Calculated properties

Sr<sub>8</sub>AsP<sub>5</sub> in I-4, Ca<sub>Sr</sub> center (site 1 of 2), 6.25% Ca by DFT-r2SCAN -> density of states within about 0.4 eV of the Fermi energy 0.850 states/eV per atom
Fe7Ir in P4/mmm, Ru substituting for Ir, 1 in 4 by DFT-PBEsol -> density of states within about 0.4 eV of the Fermi energy 0.918 states/eV per atom, spin polarisation in the vicinity of the Fermi level 22.99 %, net magnetic moment of the simulation cell (spin only) 68.99 μB, maximum atom-resolved spin moment 2.467 μB